Simulation summary

* KGaH2 in Cmcm: r²SCAN valence-band separation Ev1 − Ev2 1.56 eV
* Sc-Co-Ag compound Sc2CoAg in P4/mmm: r²SCAN 3d-projected electron count per Sc site in the occupied bands 1.9, centre of gravity of the occupied Sc 3d states with respect to the Fermi energy -1.79 eV, 3d-projected electron count per Co site in the occupied bands 7.8, centre of gravity of the occupied Co 3d states with respect to the Fermi energy -2.10 eV, 4d-projected electron count per Ag site in the occupied bands 9.8, centre of gravity of the occupied Ag 4d states with respect to the Fermi energy -5.33 eV
* Ta6MoCr in I4/mmm: r²SCAN 5d-projected electron count per Ta site in the occupied bands 4.0, centre of gravity of the occupied Ta 5d states with respect to the Fermi energy -1.91 eV, 4d-projected electron count per Mo site in the occupied bands 5.4, centre of gravity of the occupied Mo 4d states with respect to the Fermi energy -2.05 eV, 3d-projected electron count per Cr site in the occupied bands 5.1, centre of gravity of the occupied Cr 3d states with respect to the Fermi energy -1.62 eV
* BaTi4N6 in Cmcm: r²SCAN shear modulus G 114 GPa, modulus of elasticity 289 GPa, Poisson ratio (ν) 0.26, theoretical density 5.43 g/cc, inverse volume compressibility 202 GPa, elastic anisotropy (universal index) 0.24
* PrK3Sb2O6 in P-3m1: r²SCAN dNN(Sb–O) 1.93 Å, dNN(Pr–O) 2.37 Å, dNN(K–O) 2.87 Å
* Ca2PbSnCl8 in P2/m: r2SCAN+rVV10 electric field gradient (EFG) Vzz at tin nuclei -1.47 ×10²¹ V/m², (Vxx − Vyy)/Vzz at the Sn site 0.94
* sodium thulium scandium selenide (Na3Tm2ScSe6) in C2/m: r²SCAN b-axis hole effective mass 0.48 m0, hole effective mass along [100] 0.48 m0, out-of-plane hole effective mass (⊥ ab) 4.0 m0
* Sc-Ni-Zn compound Sc4NiZn in F-43m: r²SCAN calculated band-gap energy 0.00 eV